DFT results

With TASK on r2SCAN+rVV10 geometries, we obtain for an orthorhombic (Pca2_1) Hf₀.₅Zr₀.₅O₂(001) ferroelectric capacitor with N-terminated TiN(111) electrodes at zero bias (t = 8 cation layers, ordered alloy, B1 TiN strain-matched to the film, abrupt monodomain model, P = 0 for cubic fluorite, 1/2 excess O per outermost cation at the top interface, P pointing from bottom to top) (remark: the same calculation in HSE06 missed its lab check; an electrode reconstructed) a Φn (P pointing away from the interface) of 2.66 eV, an EC − EF at the interface that the polarisation points towards of 3.12 eV, a hole injection barrier at the electrode from which the polarization points away of 2.68 eV and a hole barrier Φh at the interface with positive bound polarization charge of 2.22 eV.